Calculated properties

cubic Mg$_3$P$_2$(100)/tetragonal BaTiO$_3$(100) heterojunction
functional: r2SCAN+rVV10 with HSE06 band edges
valence offset (film less substrate): 2.76 eV
conduction offset (film less substrate): 1.71 eV

Sm contact to CdSe(000$\bar{1}$)
functional: r²SCAN
interface energy: -2.67 J/m²

amorphous Al$_{0.9}$Ga$_{0.1}$O$_{1.5}$ on InAlAs$_2$
functional: dielectric-dependent PBE0
remark: a learned potential made the glass; this method failed its lab check
computed insulator gap: 6.797 eV

cubic Bi$_{12}$SiO$_{20}$(110)/tetragonal AlGaAs$_2$(112) [zincblende (110)] heterojunction
functional: r2SCAN+rVV10 with HSE06 band edges
valence offset (film less substrate): -2.03 eV